Calculated properties

| Compound | Case | Theory | new Al-N bond length in the product [Å] |
|---|---|---|---|
| β-Si3N4(0001) slab with 6.0 NH2 and 6.0 NH surface sites per nm² | reaction N-H* + Al2Me6 → N-Al2Me5* + CH4 (first ligand exchange), 1.50 nm² supercell | r2SCAN+rVV10 | 1.77 |